Computed values

r²SCAN gives trigonal InGa$_{3}$N$_{4}$ [P3m1] (temperature: 300 K) an a-axis lattice thermal conductivity of a single 100 nm grain of 39 W/(m·K), a lattice thermal conductivity κ$_{L}$ of an individual 100 nm crystallite along the b axis of 39 W/(m·K) and a c-axis lattice thermal conductivity of a single 100 nm grain of 14 W/(m·K).

r2SCAN+rVV10 gives trigonal InSnSe [P$\bar{3}$m1] (temperature: 300 K) a median heat-carrier speed in the least thermally conductive direction of 1.1 km/s and a median τ$_{ph}$ (heat carriers, lowest-κ direction) of 97 ps.

r²SCAN predicts that rhombohedral LaCu$_{3}$S$_{3}$ [R$\bar{3}$] (temperature: 300 K) has an a-axis lattice thermal conductivity of a single 100 nm grain of 1.2 W/(m·K), a lattice thermal conductivity κ$_{L}$ of an individual 100 nm crystallite along the b axis of 1.2 W/(m·K) and a c-axis lattice thermal conductivity of a single 100 nm grain of 0.95 W/(m·K).

r²SCAN predicts that tetragonal CuGa$_{3}$As$_{2}$Se$_{2}$ [P$\bar{4}$m2] (temperature: 600 K) has an upper cut-off frequency enclosing 50% of the integrated spectral thermal conductivity κ(ω) for 100 nm grains of 62 cm⁻¹ and an upper cut-off frequency enclosing 90% of the integrated spectral thermal conductivity κ(ω) for 100 nm grains of 110 cm⁻¹.

r²SCAN predicts that hexagonal RbScO$_{2}$ [P6$_{3}$/mmc] (temperature: 300 K) has an a-axis lattice thermal conductivity of a single 100 nm grain of 7.8 W/(m·K), a lattice thermal conductivity κ$_{L}$ of an individual 100 nm crystallite along the b axis of 7.8 W/(m·K) and a c-axis lattice thermal conductivity of a single 100 nm grain of 3.5 W/(m·K).

r2SCAN+rVV10 gives triclinic NbSe$_{2}$Cl$_{2}$ [P$\bar{1}$] a Nb phonon band center of 221 cm⁻¹, a Se phonon band center of 167 cm⁻¹ and a Cl phonon band center of 197 cm⁻¹.

r²SCAN gives NaClO3 [P213] an electronic contribution to the dielectric constant of 2.32, an ionic dielectric constant of 2.77, a refractive index n of 1.52, a birefringence δ of 0.000, a below-gap reflectance of 0.043 and an electronic polarisability of 5.11 Å³ per formula unit. Measurements on it find an electronic permittivity of 2.26 (square of refractive index, labelled sodium D line) and a refractive index of 1.5127 (cubic, single crystal, at 656 nm).

r²SCAN predicts that tetragonal BaSrO$_{2}$ [P4/mmm] has a ν of the strongest IR band of 78 cm⁻¹, an absolute infrared intensity of the most intense band of 891 km/mol, a total infrared absorption intensity of 2777 km/mol and a highest polar LO phonon frequency of 450 cm⁻¹.

r2SCAN+U predicts that cubic ZnCoCr$_{4}$O$_{8}$ [F$\bar{4}$3m] (temperature: 300 K) has a median heat-carrier MFP of 240 nm, a median phonon group velocity (heat-carrying modes) of 3.8 km/s and a median phonon scattering time for heat-carrying modes of 50 ps.

r2SCAN+U predicts that triclinic BiMnVO$_{5}$ [P$\bar{1}$] (temperature: 600 K) has an upper cut-off frequency enclosing 50% of the integrated spectral thermal conductivity κ(ω) for 100 nm grains of 45 cm⁻¹ and an upper cut-off frequency enclosing 90% of the integrated spectral thermal conductivity κ(ω) for 100 nm grains of 341 cm⁻¹.

r²SCAN gives tetragonal BaCaSn [P4/nmm] (temperature: 300 K) an upper cut-off frequency enclosing 50% of the integrated spectral thermal conductivity κ(ω) for 100 nm grains of 59 cm⁻¹ and an upper cut-off frequency enclosing 90% of the integrated spectral thermal conductivity κ(ω) for 100 nm grains of 169 cm⁻¹.

r²SCAN gives PbFCl-type praseodymium oxychloride (temperature: 300 K) a median heat-carrier MFP of 11 nm, a median phonon group velocity (heat-carrying modes) of 2.5 km/s and a median phonon scattering time for heat-carrying modes of 5.2 ps.

r²SCAN predicts that rhombohedral Y$_{6}$UO$_{12}$ [R$\bar{3}$] has a √⟨u²⟩ per Cartesian component for Y at 0 K of 0.035 angstrom, a √⟨u²⟩ per Cartesian component for U at 0 K of 0.024 angstrom and a √⟨u²⟩ per Cartesian component for O at 0 K of 0.057 angstrom.

r²SCAN predicts that tetragonal Ta$_{3}$Ge [I$\bar{4}$] (temperature: 300 K) (remark: metallic, and in good metals electrons carry most of the heat; the lattice part leaves out scattering by electrons, so may be too high) has a lattice thermal conductivity κ$_{L}$ of 5.6 W/(m·K), a lattice contribution to thermal conductivity in the isotopically pure limit of 5.6 W/(m·K), a lattice thermal conductivity at a grain size of 100 nm of 3.2 W/(m·K), a lattice component of thermal diffusivity of 2.5 mm²/s, an isochoric heat capacity Cv of 2.28 MJ/(m³ K) and an anharmonic phonon linewidth as a percentage of phonon frequency (weighted by heat capacity) of 0.70.

r²SCAN gives orthorhombic AuSn [Pnma] a percentage lattice strain Δa/a at 1% volume dilatation of 0.10, a per cent change in b-axis length for a unit-cell volume change of 1 per cent of 0.69 and a percentage lattice strain Δc/c at 1% volume dilatation of 0.21.

HSE06+SOC predicts that CB electrons in orthorhombic MgMoTeO$_{6}$ (magnesium telluromolybdate) [P2$_{1}$2$_{1}$2] has a thermopower at 600 K for a doping level of 1e+18 cm⁻³ of -735 μV/K, a thermopower at 600 K for a doping level of 1e+19 cm⁻³ of -536 μV/K, a thermopower at 600 K for a doping level of 1e+20 cm⁻³ of -339 μV/K and a thermopower at 600 K for a doping level of 1e+21 cm⁻³ of -155 μV/K.